Simulation summary

We ran LDA on r2SCAN geometries on the (111) extrinsic stacking fault in palladium (space group Fm$\bar{3}$m) (remark: not checked against measurements) and found that its fault energy per unit area is 177 mJ/m².
We ran rev-vdW-DF2 on CH$_{3}$CHCHN(CH$_{3}$)CH$_{3}$ adsorbate on the aluminum-terminated (001) face of θ-CuAl$_{2}$ (remark: this method missed its lab check) and found that its E$_{ad}$ (negative = bound) is -1.58 eV and its formation energy referenced to gas-phase CH$_{4}$, NH$_{3}$ and H$_{2}$ is 3.41 eV.
We ran ωB97M-V/C-PCM//B3LYP-D4 on the wet chemical oxidation of the In-Sb bond in InSb (cluster model In(OH)$_{2}$(H$_{2}$O)-SbH$_{2}$) by aqueous H$_{2}$O$_{2}$ (stepwise oxidation mechanism, 3 additional explicit waters, etchant concentration 1 mol/L) (remark: this method missed its lab check; the change with temperature is unreliable; probably too high, as this functional overestimates saddles with a long O-O bond; the metal has fewer neighbors than in many solids, so may react far more easily than its film; the metal may hold too few waters; ωB97M-V's barriers on metals are below measured ones) and found that its log10 of the pseudo-first-order Eyring rate constant per bond in s⁻¹ at 80 °C and 1 mol/L etchant is -5.2.
When barium-doped HfO$_{2}$, monoclinic P21/c polymorph, 3.12% cation-site substitution, 1.56% of O sites vacant as compensation (unstressed, disorder represented by a single Hf$_{31}$BaO$_{63}$ quasirandom cell) is calculated with r2SCAN meta-GGA (remark: not checked against measurements), the pseudocubic lattice parameter, shortest axis is 5.116 Å, the intermediate pseudocubic lattice parameter is 5.212 Å and the maximum pseudocubic lattice parameter is 5.300 Å.
When an N atom (bonded to H, C and N) of gaseous 1,2,4-triazole (isolated molecule) is calculated with HSE06 ΔSCF on r2SCAN+rVV10 geometries, the N 1s binding energy (referenced to the vacuum level, calibrated to one measured line) is 407.68 eV and the N 1s CLS relative to N coordinated to 3 H in an isolated NH$_{3}$ molecule is 2.16 eV.
We ran TASK on L12 ScRh$_{3}$ (remark: not checked against measurements) and found that its areal ballistic conductance for transport normal to the (001) plane is 0.970 ×10¹⁵ S/m², its areal ballistic conductance for transport normal to the (110) plane is 0.933 ×10¹⁵ S/m², its areal ballistic conductance for transport normal to the (111) plane is 0.929 ×10¹⁵ S/m² and its average Sharvin conductance per unit area over all plane orientations is 0.946 ×10¹⁵ S/m².
We ran LAK with a full core hole on r2SCAN geometries on an O atom (neighbours Ga at 1.90 Å (which has 4 O), Zn at 1.99 Å (4 O), Zn at 2.02 Å (4 O), Zn at 2.10 Å (5 O)) in amorphous 1:3:6 indium-gallium-zinc oxide (sample 4, generated by quenching, no defect introduced, smeared by 1 eV, energy axis anchored to the peak position measured for ZnO) (remark: not checked against measurements; a learned potential made the glass) and found that its O K-edge absorption cross section at the 1st of 3 peaks is 1.02 Mb, its σ$_{peak}$ (O K-edge, 2nd of 3 peaks) is 0.91 Mb and its O K-edge XANES intensity at the top of peak 3 of 3 (as a cross section) is 0.45 Mb.
We ran RPBE//rev-vdW-DF2 on the bond scission of adsorbed SiH$_{2}$ that gives SiH* and H* on molybdenum (110) (remark: not checked against measurements) and found that its reaction energy relative to isolated adsorbed species, without coadsorbate interactions is -0.37 eV.
We ran binary-encounter-Bethe (BEB) theory on Hartree-Fock orbitals with an ωB97M-V threshold on gaseous Ti(OH)3 (name: trihydroxotitanium) (remark: not checked against measurements; Hartree-Fock's electronic state may differ from DFT's) and found that its peak electron-impact total ionization cross section (TICS) is 8.73 Å² and its electron energy at the peak of the ionisation cross section is 95 eV.
When a vacant Si site near the interface between a pseudomorphic Si$_{0.5}$Ge$_{0.5}$ layer and its Si(001) substrate (site bonded to 1 Ge + 3 Si, 0.7 Å into Si from interface 1) is calculated with TASK (remark: one site in one model; one charge is only metastable; the defect moves or rebonds away from this site; a nearby site is lower; a lower state of another sort isn't counted; the same calculation in HSE06 missed its lab check), the energy of the 0/-1 transition level relative to the valence-band edge of Si$_{0.5}$Ge$_{0.5}$ is -0.36 eV.
When the gas-phase dissociative electron attachment e⁻ + MoCp2(NH2)2 → MoCp(NH2)2 + Cp⁻ is calculated with r2SCAN-D4//ωB97X-D3(BJ) (remark: not checked against measurements; a ground state's spin is unsure), the reaction threshold energy from thermochemistry at 0 K is 0.52 eV.
We ran harmonic transition-state theory on rev-vdW-DF2 on the reaction Al(N(CH3)2)2F* → Al(N(CH3)2)F* + N(CH3)2* on Al-terminated RuAl(100) (remark: this method missed its lab check on barriers) and found that its log10 of the rate constant of the forward reaction in s⁻¹ at 200 °C is 0.0, its log10 of the rate constant of the forward reaction in s⁻¹ at 300 °C is 2.4, its log10 of the rate constant of the forward reaction in s⁻¹ at 400 °C is 4.1, its 300 °C reverse rate constant per site at unit coverages, log10(k/s⁻¹) is 10.8 and its log10 of the reactive sticking probability at 300 °C is 0.0.
We ran r2SCAN+rVV10 on a 4-layer MoS$_{2}$ homostructure with AbA CaC AcA CbC interlayer registry (stacking sequence read from the bottom up, capital letters denote anions) (remark: not checked against measurements) and found that its CBM weight on layer 1 from the bottom is 0.00 %, its CBM weight on layer 2 from the bottom is 50 %, its CBM weight on layer 3 from the bottom is 50 % and its CBM weight on layer 4 from the bottom is 0.00 %.
We ran harmonic transition-state theory on optB88-vdW//rev-vdW-DF2 on the reaction RhCl(CO)2* → RhCl(CO)* + CO* on Rh(111) precovered with 6.0 CH3 per nm² (1.01 nm² cell) (remark: the same calculation in rev-vdW-DF2 missed its lab check on clean surfaces' barriers; the barrier may be too high, as the path starts above the reactants' lowest state; the layer rearranges into a higher form than its reference, and a lower one may exist; the search may have missed a lower arrangement of the layer; may be too fast, as any rise to the separated fragments isn't counted) and found that its log10 of the rate constant of the forward reaction in s⁻¹ at 200 °C is 9.6, its log10 of the rate constant of the forward reaction in s⁻¹ at 300 °C is 10.2, its log10 of the rate constant of the forward reaction in s⁻¹ at 400 °C is 10.5 and its log10 of the reactive sticking probability at 300 °C, assuming no blocking by the layer is 0.0.
When the reaction [C5H6O2]H* + HfCp(NMe2)3 → [C5H6O2]Hf(C5H5)(NMe2)2* + HNMe2 (HfCp(NMe2)3 = (cyclopentadienyl)tris(dimethylamido)hafnium) at a full inhibitor layer of acetylacetone (enol) (bound by Hacac → C5H7O2* + ½ H2; 2.5 per nm²), less one molecule per cell, on bare Ru(0001) surface (at a gas pressure of 10 Pa, in a 1.57 nm² simulation cell) is calculated with transition-state theory on rev-vdW-DF2//r2SCAN+rVV10 (remark: not checked against measurements; with estimated vibrations), the Arrhenius activation energy of the reaction from the adsorbed state at 250 °C is 0.10 eV, the log10 of the rate constant from the adsorbed state in s⁻¹ at 250 °C is 7.4, the log k$_{b}$ (base 10, backward reaction, s⁻¹) at 250 °C is 8.5 and the decadic logarithm of the reaction probability per incident molecule at 250 °C is -3.7.
We ran scalar-relativistic MP2 on the isolated neutral Ne–Zn diatomic system (lowest electronic state found, relative to the separated-atom limit) (remark: not checked against measurements) and found that its two-body interaction energy at 0.15 Å separation is 10109.1 eV, its two-body interaction energy at 0.2 Å separation is 5766.5 eV, its two-body interaction energy at 0.25 Å separation is 3663.5 eV, its two-body interaction energy at 0.3 Å separation is 2442.5 eV, its two-body interaction energy at 0.35 Å separation is 1641.8 eV and its two-body interaction energy at 0.4 Å separation is 1134.9 eV.
When an interstitial O2 molecule in amorphous InGaZnO4 (cooled at 270 K/ps) (at a site beside a void where it rests at charge 0 as a triplet O2 molecule, with O bonded to no metal, and O bonded to no metal, Fermi level at the conduction band minimum, against O2 gas) is calculated with HSE06 hybrid DFT (remark: a learned potential made the glass; not checked against measurements, and a related check on crystals missed; without dispersion; one site in one model; includes a lasting rearrangement of the glass), the charged-state formation energy (q = -1) is -0.20 eV and the charged-state formation energy (q = -2) is -1.09 eV.
When the gas-phase dissociative electron attachment e⁻ + GeHMeCl → GeMeCl + H⁻ is calculated with CCSD(T)//ωB97X-D3(BJ) (remark: not checked against measurements), the reaction threshold energy from thermochemistry at 0 K is 1.11 eV.
We ran DD-PBE0 on HSE06 geometries on N on O's site next to a vacancy of Zn in wurtzite ZnO (space group P63mc) (charge -2, spin 1/2, about Cs symmetry, nucleus: O with 3 Zn at 1.88 to 1.89 Å, 3.6 Å from the atom with the most spin, mean of 2 alike) and found that its isotropic part of the ¹⁷O hyperfine tensor is -1.39 MHz, its ¹⁷O dipolar hyperfine coupling T (A∥ = a$_{iso}$ + 2T) is -0.82 MHz, its ¹⁷O nuclear quadrupole coupling e²Qq/h is 4.35 MHz and its local spin population from Voronoi analysis is 0.004 electrons.
We ran RPBE on a Co atom occupying a Mo lattice site in Mo$_{3}$Al (space group Pm$\bar{3}$n) (remark: not checked against measurements; it's magnetic in only some functionals) and found that its relative formation energy of Co (most stable site = 0) under extreme Mo-rich conditions, at which a native defect forms at no energy cost is 1.30 eV, its relative formation energy of Co (most stable site = 0) under extreme Al-rich conditions, at which a native defect forms at no energy cost is 0.00 eV and its defect formation energy relative to the lowest-energy Co site, with chemical potentials halfway between their extremes is 0.04 eV.
We ran scalar-relativistic LDA on the isolated neutral C–Sn diatomic system (lowest-energy state found, zero impact parameter, as a function of c.m. collision energy) (remark: not checked against measurements) and found that its minimum interatomic separation R$_{min}$ in a collision at 1000 eV is 0.4243 Å and its minimum interatomic separation R$_{min}$ in a collision at 3000 eV is 0.2709 Å.
We ran ωB97X-D3(BJ) on the transition state of the gas-phase abstraction WOF4 + CH3 → WOF3 + CH3F (doublet path) and found that its magnitude of the imaginary vibrational frequency is 1072 cm⁻¹, its W–C distance for the extra bond between the two reactants is 3.41 Å, its Mayer bond order for the additional inter-reactant W-C bond is 0.31, its total Hirshfeld charge of the reactant 1 fragment is -0.24 e and its integrated spin density on the atoms of reactant 1 is 0.56.
We ran PBEsol on r2SCAN+rVV10 geometries on a free-standing (011) film of 8 cation layers cut from polar orthorhombic (Pca21) Hf0.5Zr0.5O2 (polar axis c, Hf and Zr in alternate planes, 1×2 cell, with 1 × (OH⁻ added on the positive face and H⁺ added on the negative face) per 75 Å² cell) (remark: not checked against measurements; includes the effect of the field from its faces' net charge; rough, as the bare film leaves this phase) and found that its H$_{2}$O adsorption energy per pair of charges placed on the faces, relative to the clean slab (negative if exothermic) is 0.671 eV.
We ran r2SCAN meta-GGA on a Zn atom (bonded to 4 O; 2.51 Å from the defect) at interstitial H (charge +1; as a hydroxyl; nearest metals Zn at 2.5 Å, Zn at 2.5 Å, Zn at 2.5 Å, Zn at 2.9 Å and Ga at 2.9 Å) in Ga-Zn-O in the amorphous phase (Ga:Zn at. ratio 1:2) (remark: not checked against measurements; a learned potential made the glass; without the cell's charged background, about 0.2 eV higher per unit of positive charge; with the core hole its sign may differ) and found that its initial-state ΔBE(Zn 1s) vs. the Zn mean in the defect-free film is 0.32 eV and its Zn 1s BE shift (initial state only, same atom, defective minus pristine) is 0.11 eV.
When subsurface interstitial N under the Cu(111) surface (2.0 N atoms/nm², most stable site 2.15 to 4.3 Å deep) is calculated with rev-vdW-DF2, the max. host atom displacement is 0.17 Å and the energy cost of distorting the host lattice is 0.46 eV.
We ran rev-vdW-DF2 on the reaction Al(EtCp)I* → Al(EtCp)* + I* on Al/Ni-terminated NiAl(110) (remark: this method puts whole depositions too far uphill) and found that its reaction energy relative to isolated adsorbed species, without coadsorbate interactions is -0.53 eV.
We ran r2SCAN+rVV10 on monoclinic (P21/c) ZrO2 with Sr on 9.38% of the cation sites and compensating vacancies on 4.69% of the O sites (stress-free, one quasi-random Zr29Sr3O61 cell) and found that its density ρ is 5.607 g/cm^3 and its ω$_{eff}$ of the polar phonons is 330 cm⁻¹.
When an O vacancy near the interface of SiO$_{2}$ on the polar faces of GaN (3.0 Å into the amorphous SiO2 from interface 1, the Ga face, (0001), of GaN against SiO2, total charge 0, reaction: Si-Si + H2 → Si-H + H-Si) is calculated with HSE06 hybrid DFT (remark: one path at one site in one model; may include a change elsewhere in the stack; not checked against measurements), the E$_{IS}$ − E(site⁰) − E(H$_{2}$, gas) is 0.11 eV, the TS energy referenced to the separated reactants, neutral site and gas-phase H$_{2}$ is 2.75 eV and the formation energy of the final state from the neutral site and gas-phase H$_{2}$ is 0.02 eV.
When H on O's site in a stack of amorphous SiO$_{2}$ between Ru(0001) electrodes with 1.1 more O per nm² (distance to the outermost electrode plane 1.3 Å, interface 1, neighbours: 1 Ru, 1 Si, sheet density 10.5×10¹³ cm⁻²) is calculated with DFT (PBEsol) (remark: one site in one model; the defect moves or rebonds away from this site), the Bader electron transfer from the defect to the electrode is 0.34 and the net atomic charge of H from Bader analysis is -0.22 e.
We ran harmonic transition-state theory on optB88-vdW//rev-vdW-DF2 on the reaction SiF4* → SiF3* + F* on Ir(111) (remark: the same calculation in rev-vdW-DF2 missed its lab check on barriers) and found that its log10 of the rate constant of the forward reaction in s⁻¹ at 200 °C is 1.3, its log10 of the rate constant of the forward reaction in s⁻¹ at 300 °C is 3.1, its log10 of the rate constant of the forward reaction in s⁻¹ at 400 °C is 4.4, its 300 °C reverse rate constant per site at unit coverages, log10(k/s⁻¹) is 7.9 and its log10 of the reactive sticking probability at 300 °C is -9.3.
We ran DFT (PBEsol) on off-center N on Si's site in Rh2Si (space group Pnma) (remark: not checked against measurements) and found that its relative formation energy of N (most stable site = 0) under extreme Rh-rich conditions, at which a native defect forms at no energy cost is 0.00 eV, its relative formation energy of N (most stable site = 0) under extreme Si-rich conditions, at which a native defect forms at no energy cost is 1.64 eV and its defect formation energy relative to the lowest-energy N site, with chemical potentials halfway between their extremes is 0.26 eV.
When a cluster of 2 Rh atoms on the clean Ti termination of TiN(111) (minimum-energy surface-parallel geometry) is calculated with DFT (PBEsol) (remark: includes a change of the slab's own moment; the slab's magnetism may be an artefact), the smallest Rh-Rh separation within the cluster is 2.91 Å, the shortest distance to a surface Ti atom is 2.37 Å, the total Bader charge of the cluster is -1.98 e, the Σm_Hirshfeld over the cluster atoms (spin only) is 0.0 μB and the adhesion energy of the cluster to the support, without cluster relaxation energy (positive = attractive) is 12.20 eV.